Calculated properties

DFT-LDA gives orthorhombic CuAgMg (space group Imma, No. 74) a formation energy of -0.1 eV/atom. SevenNet-0+D3(BJ) (machine-learned potential) predicts that triclinic ordered MgGe0.5Sn0.25Si0.25N2 (space group P1, No. 1) has a volume of 12 Å³/atom. r²SCAN gives TaSnS2 (space group P63/mmc) a formation energy of -0.9 eV/atom. r²SCAN gives hexagonal lanthanum nitride (LaN) (space group P6_3mc, No. 186) (at the lattice parameters of AcN) a calculated smallest direct gap of 1.958 eV. GGA-PBE gives orthorhombic BAlAsSb (space group Pmm2, No. 25) (remark: without LO-TO splitting) a highest zone-center phonon of 545 cm-1. GGA-PBE gives orthorhombic Nb2CSi (space group Pmmn, No. 59) (under 8 GPa pressure) a density of states within about 0.2 eV of the Fermi level of 0.575 states/eV per atom. rSCAN predicts that orthorhombic NbScSr2O6 (space group Pmm2, No. 25) has a formation energy of -3.4 eV/atom. r²SCAN gives monoclinic ordered InP0.875As0.125 (space group Cm, No. 8) ((010) in-plane biaxial strain of -1%) an electron effective mass of 0.07 m_e. GGA-PBEsol predicts that tetragonal Ge5Sn (space group I-4m2, No. 119) (+1.5% axial strain in the [001] direction) has a calculated band gap of 0.0 eV. vdW-DF-cx gives rhombohedral Zn5Mg2O7 (space group R3m, No. 160) a calculated smallest direct gap of 1.230 eV. HSE gives cubic Co4AlLiSe8 (space group F-43m, No. 216) a calculated smallest direct gap of 1.742 eV. GGA-PBEsol predicts that SbNbO4 (space group Pna21) (-1% biaxial strain in the (001) plane) (remark: without LO-TO splitting) has a highest zone-center phonon of 884 cm-1. MACE-MPA-0 (machine-learned potential) gives trigonal Nb6CN2 (space group P-31m, No. 162) (P-31m ordered phase, 33% dissimilar pairs) a bulk modulus of 252 GPa. PET-OMat-S (machine-learned potential) gives monoclinic MnGeS2 (space group C2/m, No. 12) a shear modulus (Hill average) of 35.99 GPa, a Young's modulus (Hill average) of 90.53 GPa, a highest zone-centre vibration of the computed cell of 274.4 cm⁻¹, a Poisson's ratio (Hill average) of 0.258, a longitudinal speed of sound in a polycrystal of 5.081 km/s and a transverse speed of sound in a polycrystal of 2.902 km/s. r²SCAN predicts that monoclinic HgAgAsTe3 (space group Cc, No. 9) has a mean distance from the Te site to its first shell of neighbours of 2.819 Å. GGA-PBEsol gives hexagonal AlScCu2O4 (space group P-6m2, No. 187) (biaxially strained by +3% in the (11-20) plane, cell otherwise fixed) an energy relative to the unstrained cell of 25.95 meV/atom and a mean in-plane stress, positive in tension of 11.79 GPa.